At the GGA-PBEsol level, the (H_i–B_Ge) defect complex in diamond-cubic germanium (exp. lattice, q = 0, C3v) shows a B–H bond length at the defect (64-site supercell, single k-point) of 1.298 Å.